DFT results

formula, symmetry, case, method, remark, result
polar orthorhombic (Pca21) HfO2 with In on 18.8% of the cation sites and compensating vacancies on 4.69% of the O sites, -, "stress-free, one quasi-random Hf26In6O61 cell", DFT-PBEsol, not checked against measurements, mean optical dielectric constant 5.05
barium–platinum neutral-atom pair in isolation, -, lowest unrestricted SCF solution located, scalar-relativistic r2SCAN, -, N↑ − N↓ at 1.5 Å separation 0.00; N↑ − N↓ at 1.6 Å separation 0.00; N↑ − N↓ at 1.8 Å separation 0.00; N↑ − N↓ at 2 Å separation 0.00; N↑ − N↓ at 2.2 Å separation 0.00
bare W(110), -, "C atom (bonded to 2 O and C, and to W of the surface) of intact adsorbed acetic acid, coverage 0.88 per nm²", PBEsol ΔSCF on r2SCAN+rVV10 geometries, "its lab check passed, but had no case like this; at best metastable, as a reacted form is lower", BE(C 1s) relative to the Fermi edge with single-line experimental calibration 286.65 eV
ZrCu5 intermetallic, #216, -, r2SCAN + Boltzmann transport with electron-phonon scattering, this method missed its lab check, "resistivity due to electron-phonon scattering at 295 K 33.5 μΩ·cm; electron mean free path at 295 K, ρλ/ρph 3.35 nm"